{"formula": "KIn3Cl4", "sg": "P21/m, No. 11", "xc": "r²SCAN+rVV10", "magnetization M [μB per atom]": 0.0}
{"formula": "TbNiSi2(131) surface", "sg": "Cmcm, No. 63", "xc": "RPBE", "dissociative adsorption barrier of gas-phase N2 (RPBE) [eV]": 1.67, "ΔE_ads of undissociated N2 at the RPBE level [eV]": -0.40, "dissociative chemisorption energy of N2 with fragments on neighbouring sites at the RPBE level [eV]": -1.13}
{"formula": "phenacite-type lithium zinc vanadate", "xc": "r2SCAN meta-GGA", "ρ [g/cm^3]": 3.43, "decomposition energy ΔEd (compound minus competing phases) [meV/atom]": 7, "cohesive energy [eV/atom]": 5.04, "observed": "LiZnVO4 (spinel, Fd-3m): density 4.34 g/cm³ (high-pressure spinel form, X-ray density)"}
{"formula": "MgSnI4(0001) surface", "sg": "P-31m, No. 162", "xc": "band alignment in G0W0 (on r²SCAN's bands)", "G₀W₀ ionization energy (IE) of the lowest-energy facet [eV]": 6.81, "electron affinity from one-shot GW [eV]": 3.32}
{"formula": "SnS, doped with 10^19.2 cm⁻³ Na, grown at 670 °C with anion share 1", "xc": "VASP (PBEsol with hybrid band edges)", "log₁₀(p/cm⁻³)": 19.83, "log10 of the compensating charge density in e/cm³": 14.5, "decimal logarithm of the solubility in atoms per cubic centimetre": 20.51, "chemical potential excess over saturation [eV]": -0.440}
{"formula": "H/Ge1Si3/CH3 at 2.2% tensile strain and an electron concentration of 7.5×10¹² cm⁻²", "xc": "VASP (PBE, rigid bands)", "Stark shift ΔEg [meV]": 111}
{"formula": "AlB2-type thorium disilicide(10-11) surface", "xc": "r²SCAN+rVV10", "work function Φ [eV]": 3.9}
{"formula": "Si: silicon with 2 Cu and 1 H added, and 1 Si removed, in charge state +1, structure 2148b6", "xc": "r2SCAN meta-GGA", "E_rel (start = 0) [eV]": -0.55}
{"formula": "rock-salt cesium hydride", "sg": "Fm-3m, No. 225", "xc": "HSE06 hybrid DFT", "calculated minimum vertical gap between the valence and conduction bands [eV]": 3.22, "observed": "band gap 4.4 eV (at zero pressure)"}
{"formula": "Rb2In2S5", "sg": "C2/c, No. 15", "xc": "r²SCAN+rVV10", "cell volume per atom [Å³ per atom]": 31}
{"formula": "KCuO(110) surface", "sg": "I4/mmm, No. 139", "xc": "r²SCAN+rVV10", "surface energy σ [J/m^2]": 0.4}
{"formula": "NiIn2(110) surface", "sg": "I4/mcm, No. 140", "xc": "RPBE", "hydrogen adsorption energy calculated with the RPBE functional [eV]": 0.06, "RPBE Ead(CO) [eV]": -0.66, "energy of adsorption of H minus that of CO using the Hammer–Hansen–Nørskov revised PBE (RPBE) functional [eV]": 0.72}